{"formula": "tetragonal RhMg2", "sg": "I4/mmm, No. 139", "xc": "RPBE + Boltzmann transport", "remark": "the same calculation in r2SCAN missed its lab check", "phonon-limited resistivity at 673 K (along a) [μΩ cm]": 17.8, "phonon-limited resistivity at 673 K (along c) [μΩ cm]": 12.9, "phonon-limited resistivity at 673 K (averaged over directions) [μΩ cm]": 15.8}
{"formula": "YNi2Ge2", "sg": "I4/mmm", "xc": "PBEsol + Boltzmann transport", "remark": "the same calculation in r2SCAN missed its lab check", "phonon-limited resistivity at 673 K (along a) [μΩ cm]": 65.2, "phonon-limited resistivity at 673 K (along c) [μΩ cm]": 33.7, "phonon-limited resistivity at 673 K (averaged over directions) [μΩ cm]": 49.7}
{"formula": "C49 HfSi2", "sg": "Cmcm, No. 63", "xc": "r²SCAN + Boltzmann transport", "remark": "this method missed its lab check", "phonon-limited resistivity at 673 K (along a) [μΩ cm]": 35.0, "phonon-limited resistivity at 673 K (along b) [μΩ cm]": 91.0, "phonon-limited resistivity at 673 K (along c) [μΩ cm]": 28.9, "phonon-limited resistivity at 673 K (averaged over directions) [μΩ cm]": 40.4}
{"formula": "AlB2-type MgB2", "sg": "P6/mmm", "xc": "PBEsol + Boltzmann transport", "remark": "the same calculation in r2SCAN missed its lab check; the phonons aren't converged", "phonon-limited resistivity at 673 K (along a) [μΩ cm]": 22.0, "phonon-limited resistivity at 673 K (along c) [μΩ cm]": 19.9, "phonon-limited resistivity at 673 K (averaged over directions) [μΩ cm]": 21.2}
{"formula": "CaPd2P2", "sg": "I4/mmm", "xc": "r²SCAN + Boltzmann transport", "remark": "this method missed its lab check", "phonon-limited resistivity at 673 K (along a) [μΩ cm]": 73.3, "phonon-limited resistivity at 673 K (along c) [μΩ cm]": 28.4, "phonon-limited resistivity at 673 K (averaged over directions) [μΩ cm]": 48.0}
{"formula": "V2AlC MAX phase", "sg": "P63/mmc", "xc": "r²SCAN + Boltzmann transport", "remark": "this method missed its lab check", "phonon-limited resistivity at 673 K (along a) [μΩ cm]": 36.2, "phonon-limited resistivity at 673 K (along c) [μΩ cm]": 152, "phonon-limited resistivity at 673 K (averaged over directions) [μΩ cm]": 48.5}
{"formula": "CaCu5-type SrCu5", "sg": "P6/mmm", "xc": "r²SCAN + Boltzmann transport", "remark": "this method missed its lab check", "phonon-limited resistivity at 673 K (along a) [μΩ cm]": 30.7, "phonon-limited resistivity at 673 K (along c) [μΩ cm]": 15.5, "phonon-limited resistivity at 673 K (averaged over directions) [μΩ cm]": 23.1}